Calculated properties

crystal & system & functional & remark & result \\
\hline
O vacancy near the interface of amorphous SiO$_{2}$ on monolayer MoS$_{2}$ & 6.1 Å into the amorphous SiO2 from interface 1, at a site bonded to 2 Si & HSE06+D3(BJ) & one site in one model; a metastable level; this method missed its lab check & (+2/+1) charge transition level above the VBM of monolayer MoS$_{2}$ 0.65 eV; ε(+2/+1) below the CBM of monolayer MoS$_{2}$ 1.47 eV; E$_{t}$ − E$_{v}$ (+2/+1), a-SiO$_{2}$ 3.38 eV; (+2/+1) charge transition level below the CBM of amorphous SiO$_{2}$ 4.10 eV; (+1/0) charge transition level above the VBM of monolayer MoS$_{2}$ 0.09 eV; ε(+1/0) below the CBM of monolayer MoS$_{2}$ 2.03 eV \\
an S vacancy with added 2 F near the interface of amorphous HfO2 on monolayer MoS2 & 1.5 Å into the monolayer MoS2 from interface 1 & HSE06+D3(BJ) & one site in one model; the defect moves or rebonds away from this site; includes a wider rearrangement of the stack; involves a charge at which the stack's own anions bond to each other; this method missed its lab check & (+2/0) charge transition level above the VBM of monolayer MoS$_{2}$ 0.21 eV \\
S on O's site near the interface of amorphous Al2O3 on monolayer MoS2 & 6.6 Å into the amorphous Al2O3 from interface 1, at a site bonded to 3 Al & r2SCAN+rVV10 & one site in one model; a metastable level in HSE06; includes a wider rearrangement of the stack; the same calculation in HSE06 missed its lab check & (+2/+1) charge transition level above the VBM of monolayer MoS$_{2}$ 1.19 eV \\